Simulation summary

wurtzite MgO (P63mc); optB88-vdW; calculated largest spacing between adjacent energy levels near the Fermi level: 3.528 eV; calculated energy gap between occupied and unoccupied states: 3.528 eV [measured: MgO (rock-salt, Fm-3m): band gap = 7.8 eV (approximate)]
InGa3S6 (R3); DFT (r2SCAN); calculated largest spacing between adjacent energy levels near the Fermi level: 0.974 eV; calculated energy gap between occupied and unoccupied states: 0.974 eV
cubic AlN (F$\bar{4}$3m), N-site As (As$_{N}$), 1/16 substitution; HSEsol; calculated largest spacing between adjacent energy levels near the Fermi level: 2.418 eV; calculated energy gap between occupied and unoccupied states: 2.418 eV [measured: undoped AlN (zinc blende, F-43m): band gap = 5.34 eV (indirect)]
In2Ga2PAs3 (R3m); hybrid DFT (HSE06); calculated largest spacing between adjacent energy levels near the Fermi level: 0.781 eV; calculated energy gap between occupied and unoccupied states: 0.781 eV
Sn$_3$S$_5$Se (P3m1), neutral vacancy on the Sn sublattice (V$_{Sn}$) (site 1 of 3), 36-atom host supercell; hybrid DFT (HSE06); calculated largest spacing between adjacent energy levels near the Fermi level: 1.406 eV; calculated energy gap between occupied and unoccupied states: 1.406 eV
ilmenite-type MnGeO$_3$; DFT-PBEsol; calculated largest spacing between adjacent energy levels near the Fermi level: 1.095 eV; calculated energy gap between occupied and unoccupied states: 1.095 eV
SiGe$_5$N$_8$ (I$\bar{4}$); HSE06@PBE; calculated largest spacing between adjacent energy levels near the Fermi level: 3.748 eV; calculated energy gap between occupied and unoccupied states: 3.748 eV
Sn$_2$GeSi$_5$ (Cmm2), Si-site As (As$_{Si}$) (site 3 of 3), 1/20 substitution; DFT (r2SCAN); calculated largest spacing between adjacent energy levels near the Fermi level: 0.248 eV; calculated energy gap between occupied and unoccupied states: 0.000 eV
GeP, neutral P vacancy (site 3 of 3) in a sheet, 36-atom cell; DFT-PBE; calculated largest spacing between adjacent energy levels near the Fermi level: 0.556 eV; calculated energy gap between occupied and unoccupied states: 0.000 eV
Sc7AlN8 (Cmmm); hybrid DFT (HSE06); calculated largest spacing between adjacent energy levels near the Fermi level: 0.986 eV; calculated energy gap between occupied and unoccupied states: 0.986 eV
MgCdS$_2$ (P3m1); HSEsol; calculated largest spacing between adjacent energy levels near the Fermi level: 2.965 eV; calculated energy gap between occupied and unoccupied states: 2.965 eV
YScInN3 (P3m1), Sn substituting for Sc, 1 in 4; DFT-PBEsol; calculated largest spacing between adjacent energy levels near the Fermi level: 0.619 eV; calculated energy gap between occupied and unoccupied states: 0.000 eV
CdCl$_2$, neutral vacancy on the Cd sublattice (V$_{Cd}$) in a sheet, 36-atom host supercell; HSEsol; calculated largest spacing between adjacent energy levels near the Fermi level: 4.823 eV; calculated energy gap between occupied and unoccupied states: 0.229 eV; total spin moment per cell: 2 Bohr magnetons; highest spin moment of any atom: 0.214 Bohr magnetons
MgZnO$_2$ (Pmn2$_1$), neutral vacancy on the Zn sublattice (V$_{Zn}$), +2% biaxial strain in the (001) plane (hexagonal {0001}), 32-atom supercell; DFT-PBEsol; calculated largest spacing between adjacent energy levels near the Fermi level: 2.041 eV; calculated energy gap between occupied and unoccupied states: 0.000 eV [measured: Mg0.5Zn0.5O (alloy): band gap = 4.5 eV (film)]
SnSiO4 (Cmmm), under -1.5% of biaxial strain in the (010) plane ({110} on the underlying tetragonal axes); HSE06@PBE; calculated largest spacing between adjacent energy levels near the Fermi level: 4.448 eV; calculated energy gap between occupied and unoccupied states: 4.448 eV
In$_2$GaAlP$_4$ (Cm), In-site Si (Si$_{In}$) (site 1 of 2), doped with 25% silicon, biaxially strained by -2% in the ordered crystal's own (001) plane; DFT-PBEsol; calculated largest spacing between adjacent energy levels near the Fermi level: 0.963 eV; calculated energy gap between occupied and unoccupied states: 0.000 eV [measured: undoped Al0.25Ga0.25In0.5P (alloy, F-43m): band gap = 2.25 eV (disordered alloy, at direct-indirect crossover composition)]